In2AlP2As (space group I-4m2) was studied in PET-OMAD-S (machine-learned potential), where its ΔE_f equals -0.30 eV atom⁻¹.